Computed values

clean W(110), reaction Hf(MeCp)2Me(OMe) → C14H19HfO* + H* (by C-H scission; Hf(MeCp)2Me(OMe) = methoxo(methyl)bis(methylcyclopentadienyl)hafnium) at a full inhibitor layer of butanethiol (bound by BuSH → C4H9* + S* + ½ H2; 2.7 per nm²), 1.48 nm² slab cell, gas phase at 10 Pa by transition-state theory on r2SCAN+rVV10 (remark: not checked against measurements; with estimated vibrations) → activation energy for reaction out of the adsorbed state from the Arrhenius equation at 250 °C 1.16 eV, log10 A (s⁻¹), reaction from the adsorbed state, 250 °C 10.7, log10 k_fwd (k_fwd in s⁻¹, adsorbed reactant) at 250 °C -0.5, log k_b (base 10, backward reaction, s⁻¹) at 250 °C 4.8, log10 γ (γ = reaction probability per collision) at 250 °C -11.5